Computed values

## monoclinic AsRh2Sn in P21/c, No. 14
r²SCAN results
4s orbital population per As atom (occupied states): 1.6
normalized first moment of the occupied As 4s projected density of states about E_F: -12.24 eV
4p orbital population per As atom (occupied states): 3.3
normalized first moment of the occupied As 4p projected density of states about E_F: -4.80 eV

## trigonal Cl6KMoTl in P-31c, No. 163
r2SCAN+U+rVV10 results
3p orbital population per K atom (occupied states): 6.0
occupied K 3p band center relative to the valence band maximum: -11.91 eV
6s orbital population per Tl atom (occupied states): 2.0
occupied Tl 6s band center relative to the valence band maximum: -3.09 eV
6p orbital population per Tl atom (occupied states): 0.7
4d orbital population per Mo atom (occupied states): 4.4

## tetragonal InPd2Y3 in P4/mmm, No. 123
r²SCAN results
5p orbital population per In atom (occupied states): 2.3
normalized first moment of the occupied In 5p projected density of states about E_F: -2.05 eV

## Pu3Zn22 in I41/amd
r²SCAN results
6d orbital population per Pu atom (occupied states): 3.8
normalized first moment of the occupied Pu 6d projected density of states about E_F: -2.60 eV
5f orbital population per Pu atom (occupied states): 5.5
normalized first moment of the occupied Pu 5f projected density of states about E_F: -0.98 eV
3d orbital population per Zn atom (occupied states): 10
normalized first moment of the occupied Zn 3d projected density of states about E_F: -7.65 eV

## tetragonal BiIn6Sn in P4/mmm, No. 123
r²SCAN results
5p orbital population per Sn atom (occupied states): 2.3
normalized first moment of the occupied Sn 5p projected density of states about E_F: -2.92 eV
6s orbital population per Bi atom (occupied states): 1.8
normalized first moment of the occupied Bi 6s projected density of states about E_F: -10.69 eV
6p orbital population per Bi atom (occupied states): 3.0
normalized first moment of the occupied Bi 6p projected density of states about E_F: -2.86 eV

## orthorhombic germanium disulphide in Ibam, No. 72
r2SCAN+rVV10 results
4s orbital population per Ge atom (occupied states): 1.2
occupied Ge 4s band center relative to the valence band maximum: -9.53 eV
4p orbital population per Ge atom (occupied states): 2.1
3p orbital population per S atom (occupied states): 4.5
occupied S 3p band center relative to the valence band maximum: -2.12 eV

## tetragonal CuIrSi2Sr in I-4m2, No. 119
r²SCAN results
5d orbital population per Ir atom (occupied states): 8.2
normalized first moment of the occupied Ir 5d projected density of states about E_F: -3.34 eV
3d orbital population per Cu atom (occupied states): 9.7
normalized first moment of the occupied Cu 3d projected density of states about E_F: -3.77 eV
3p orbital population per Si atom (occupied states): 3.2
normalized first moment of the occupied Si 3p projected density of states about E_F: -3.55 eV

## gamma-ammonium bromide
r2SCAN+rVV10 results
2p orbital population per N atom (occupied states): 4.2
occupied N 2p band center relative to the valence band maximum: -7.72 eV
1s orbital population per H atom (occupied states): 0.5
occupied H 1s band center relative to the valence band maximum: -7.72 eV
4p orbital population per Br atom (occupied states): 5.7
occupied Br 4p band center relative to the valence band maximum: -0.74 eV

## monoclinic Ge4PdPt2 in C2/m, No. 12
r²SCAN results
4p orbital population per Ge atom (occupied states): 2.6
normalized first moment of the occupied Ge 4p projected density of states about E_F: -3.96 eV

## monoclinic CuRh6Zn in C2/m, No. 12
r²SCAN results
4d orbital population per Rh atom (occupied states): 8.3
normalized first moment of the occupied Rh 4d projected density of states about E_F: -2.78 eV
3d orbital population per Cu atom (occupied states): 9.7
normalized first moment of the occupied Cu 3d projected density of states about E_F: -2.62 eV
3d orbital population per Zn atom (occupied states): 10
normalized first moment of the occupied Zn 3d projected density of states about E_F: -7.12 eV

## tetragonal AuSn4Te5 in I4/mmm, No. 139
r2SCAN+rVV10 results
5d orbital population per Au atom (occupied states): 9.7
normalized first moment of the occupied Au 5d projected density of states about E_F: -3.85 eV
5s orbital population per Sn atom (occupied states): 1.8
normalized first moment of the occupied Sn 5s projected density of states about E_F: -6.47 eV
5p orbital population per Sn atom (occupied states): 2.0
5s orbital population per Te atom (occupied states): 1.8

## monoclinic O12Se3Yb2 in P21/c, No. 14
r²SCAN results
5d orbital population per Yb atom (occupied states): 1.1
occupied Yb 5d band center relative to the valence band maximum: -3.37 eV
4f orbital population per Yb atom (occupied states): 13
occupied Yb 4f band center relative to the valence band maximum: -1.23 eV
4p orbital population per Se atom (occupied states): 1.4
occupied Se 4p band center relative to the valence band maximum: -5.67 eV

## tetragonal Ge2Pt7Sb in I4/mmm, No. 139
r²SCAN results
5s orbital population per Sb atom (occupied states): 1.7
normalized first moment of the occupied Sb 5s projected density of states about E_F: -10.13 eV
5p orbital population per Sb atom (occupied states): 3.1
normalized first moment of the occupied Sb 5p projected density of states about E_F: -5.64 eV

## monoclinic CuInLa4 in C2/c, No. 15
r²SCAN results
5d orbital population per La atom (occupied states): 2.3
normalized first moment of the occupied La 5d projected density of states about E_F: -1.21 eV
4f orbital population per La atom (occupied states): 0.1
normalized first moment of the occupied La 4f projected density of states about E_F: -0.90 eV
3d orbital population per Cu atom (occupied states): 9.7
normalized first moment of the occupied Cu 3d projected density of states about E_F: -3.24 eV

## orthorhombic AgGaY3 in Cmcm, No. 63
r²SCAN results
4d orbital population per Y atom (occupied states): 2.0
normalized first moment of the occupied Y 4d projected density of states about E_F: -1.61 eV
4d orbital population per Ag atom (occupied states): 9.7
normalized first moment of the occupied Ag 4d projected density of states about E_F: -5.23 eV
4s orbital population per Ga atom (occupied states): 1.2
normalized first moment of the occupied Ga 4s projected density of states about E_F: -6.25 eV

## TiW(PO4)3 in R3c
r2SCAN+U results
3d orbital population per Ti atom (occupied states): 1.9
occupied Ti 3d band center relative to the valence band maximum: -5.46 eV
5d orbital population per W atom (occupied states): 3.2
occupied W 5d band center relative to the valence band maximum: -5.60 eV
3p orbital population per P atom (occupied states): 1.0
occupied P 3p band center relative to the valence band maximum: -6.83 eV